Computed values

When Fe<sub>3</sub>F<sub>8</sub>·2H<sub>2</sub>O [#2] is calculated with r²SCAN+U, the bulk modulus is 49 GPa.
We ran r²SCAN+rVV10 on Bi<sub>4</sub>ZnY<sub>2</sub> [#115] and found that its bulk modulus is 61 GPa.
We ran r2SCAN meta-GGA on ZnNiSr<sub>2</sub>N [#123] and found that its bulk modulus is 61 GPa.
We ran r2SCAN meta-GGA on ScRhAgAu [Pmmm] and found that its bulk modulus is 150 GPa.
We ran r2SCAN meta-GGA on AuPd<sub>5</sub> [#65] and found that its bulk modulus is 177 GPa.
When TiCr<sub>7</sub>O<sub>12</sub> [#1] is calculated with r²SCAN+U, the bulk modulus is 228 GPa.
When Ru<sub>2</sub>Ca<sub>2</sub>BP<sub>2</sub> [#12] is calculated with r2SCAN meta-GGA, the bulk modulus is 92 GPa.
We ran r2SCAN meta-GGA on Al<sub>8</sub>Cr<sub>4</sub>Tb [#139] and found that its bulk modulus is 98 GPa.
When C<sub>18</sub>H<sub>17</sub>NO [#2] is calculated with r²SCAN+rVV10, the bulk modulus is 13 GPa.
We ran r²SCAN+U on NaVO<sub>5</sub>As [#14] and found that its bulk modulus is 88 GPa.
When ZnMgCa<sub>4</sub> [#123] is calculated with r2SCAN meta-GGA, the bulk modulus is 24 GPa.
When NiFe<sub>2</sub>P<sub>2</sub>O<sub>8</sub> [#14] is calculated with r²SCAN+U, the bulk modulus is 101 GPa.